Calculated properties

Within a mean-field microkinetic model on optB88-vdW//rev-vdW-DF2 (worse than guessing on published processes), thermal atomic layer deposition of Co on Co(0001) from Co(CH<sub>2</sub>CHCH<sub>2</sub>)(CO)<sub>3</sub> and N<sub>2</sub>O, with Co(CH<sub>2</sub>CHCH<sub>2</sub>)(CO)<sub>3</sub> dosed first (doses: 10 Pa for 2 s then 100 Pa for 10 s, with 5 s purges) (remark: this model missed its lab check; the model has no sink for the precursor's carbon, so any that stays limits growth; saturation is unsure, as dense layers rebuild the surface; no growth of Co, with solid C favoured; that may be false, as this functional puts deposition too far uphill) is found to have a net Co GPC at 100 °C of 0.00 atoms/nm².

thermal atomic layer deposition of CoSi<sub>2</sub> on the Co/Si-terminated (110) surface of CoSi<sub>2</sub> by sequential exposure to Co(acac)2, SiH<sub>4</sub> and H<sub>2</sub> (doses: 10 Pa for 2 s then 100 Pa for 10 s then 100 Pa for 10 s, with 5 s purges, acac: acetylacetonate) was studied in a mean-field microkinetic model on optB88-vdW//rev-vdW-DF2 (worse than guessing on published processes) (remark: this model missed its lab check; the model has no sink for the precursor's carbon, so any that stays limits growth; saturation is unsure, as dense layers rebuild the surface; no growth of CoSi2, with solid SiO2 favoured; that may be false, as this functional puts deposition too far uphill), where its net Co GPC at 400 °C equals 0.00 atoms/nm² and its net Si GPC at 400 °C equals 0.00 atoms/nm².